DFT results

| crystal | space group | method | result |
|---|---|---|---|
| BiRhSc | #216 | r²SCAN | electrons per atom (filled shells, Sc 3d) 1.7; band centre from the Fermi level (filled shells, Sc 3d) -1.74 eV; electrons per atom (filled shells, Rh 4d) 8.5; band centre from the Fermi level (filled shells, Rh 4d) -2.18 eV; electrons per atom (filled shells, Bi 6s) 1.7; band centre from the Fermi level (filled shells, Bi 6s) -11.12 eV |
| Ag5Zn2Al4 | C2/m | r²SCAN | permittivity at 633 nm (ε1) -11; permittivity at 633 nm (ε2) 29 |